Calculated properties

Q: What does DFT-PBE give for ruthenium silicide (Ru₂Si₅) [P4/mmm]?
A: The V/N is 15.1 Å^3/atom.

Task: estimate the DFT-PBEsol result for iridium cobalt germanide (IrCoGe₂) [P2₁].
Answer: unit-cell edge length a 4.735 Å, b 4.736 Å, c lattice constant 4.787 Å, volumetric mass density 12.26 g/cm^3, mean nearest-neighbour (NN) spacing 2.381 Å and ∠(a, c) of the conventional cell 90.38 °

Task: estimate the PET-OMAD-S (machine-learned potential) result for Ba3Ca [P63/mmc].
Answer: formation energy from the elements 0.01 eV atom⁻¹

When unstrained CaTiO3 (Pnma) is measured, the bulk modulus is 176 GPa.
Task: estimate the PW91 result for calcium titanium trioxide [Pm-3m] (on the lattice of SrTiO3).
Answer: B0 149 GPa

Task: estimate the RPBE result for Pt₂Ni₂SiGe₃ [Pm] (+1.2% uniaxial strain along [010]).
Answer: D(E) averaged from about 0.2 eV below to about 0.2 eV above EF 0.323 states/eV per atom

Task: estimate the DFT-PBEsol result for Al₅As₄Sb [I-4m2] (+0.5% biaxial strain in the (001) plane).
Answer: min. optical phonon freq. at Γ (imag. as negative) 57.41 cm^-1

Q: What does PET-OMat-S (machine-learned potential) give for intermetallic PdCo₃ [R-3m]?
A: The B0 is 185 GPa.

Task: estimate the DFT-PBE result for hafnium zirconium nitride (HfZrN₂) [P-6m2] (+1.2% uniaxial strain along [0001]).
Answer: D(E) averaged from about 0.2 eV below to about 0.2 eV above EF 0.299 states/eV per atom, strain energy per atom 2.521 meV/atom and uniaxial stress (tension positive) 5.831 GPa

Q: What does DFT-PBE give for InGa3N4 [P-6m2]?
A: The V/N is 12.7 Å^3/atom.

Task: estimate the DFT-PBEsol result for copper indium gold sulfide (Cu₆InAuS₄) [R-3].
Answer: volumetric mass density 7.066 g/cm^3, mean nearest-neighbour (NN) spacing 2.410 Å, unit-cell edge length a 5.713 Å, c lattice constant 20.48 Å and avg. NN distance at the Cu site (8 neighbors) 2.629 Å

Q: What does SevenNet-l3i5 (machine-learned potential) give for Co2Ni2SiGe3 [Pm] (-0.8% biaxial strain in the (001) plane)?
A: The V/N is 13.0 Å^3/atom.

Task: estimate the DFT-PBEsol result for Hg₅Zn₃S₄Se₄ [Cm].
Answer: V/N 24.7 Å^3/atom

Q: What does revPBE give for intermetallic PdFe₂Co [P-6m2]?
A: The D(E) averaged from about 0.2 eV below to about 0.2 eV above EF is 1.218 states/eV per atom, the mean magnitude of the group velocity on the Fermi surface is 2.359 10⁵ m/s, the spin polarisation in the vicinity of the Fermi level is -74.47 % and the largest single-site spin moment (m_max) is 2.679 Bohr magnetons.

Task: estimate the DFT-PBE result for LaHF [F-43m] (at 12 GPa).
Answer: V/N 14.3 Å^3/atom

Q: What does GFN1-xTB (tight binding) give for B₄N₃As [Amm2] (remark: doubtful: it relaxed to a cell whose proportions differ from the given one's by over 8%)?
A: The D(E) averaged from about 0.4 eV below to about 0.4 eV above EF is 0.105 states/eV per atom.

Q: What does DFT-PBEsol give for Mn3Fe3Pb2 [P-6m2]?
A: The formation energy from the elements is 0.34 eV atom⁻¹.

Q: What does DFT-PBEsol give for intermetallic IrRhCu₆ [P-6m2]?
A: The V/N is 12.2 Å^3/atom.

Task: estimate the DFT-r2SCAN result for Ba2SO [P4/mmm].
Answer: unit-cell edge length a 4.291 Å, c lattice constant 6.074 Å, volumetric mass density 4.792 g/cm^3 and mean nearest-neighbour (NN) spacing 3.034 Å

Task: estimate the DFT-r2SCAN result for magnesium zinc oxide (MgZnO₂) [R-3m].
Answer: volumetric mass density 5.315 g/cm^3 and mean nearest-neighbour (NN) spacing 2.109 Å

Task: estimate the PBE+U result for AlB2-type holmium diboride (-1% biaxial strain in the (0001) plane).
Answer: mean magnitude of the group velocity on the Fermi surface 5.867 10⁵ m/s, largest single-site spin moment (m_max) 3.990 Bohr magnetons, strain energy per atom 3.161 meV/atom and mean biaxial stress (tension positive) -3.987 GPa

Q: What does DFT-PBEsol give for sodium lithium antimonide (NaLi₅Sb₂) [P3m1]?
A: The V/N is 21.0 Å^3/atom.

Task: estimate the GFN1-xTB (tight binding) result for Al2PAs [P-4m2] (on the lattice of Ga2PAs).
Answer: min. optical phonon freq. at Γ (imag. as negative) 100.7 cm^-1

Task: estimate the DFT-r2SCAN result for HgNi₂As₂O₈ [Fddd].
Answer: magnetization M 0.00 μB per atom

Task: estimate the vdW-DF-C09 result for intermetallic BiCuCoSn [P3m1].
Answer: formation energy from the elements 0.14 eV atom⁻¹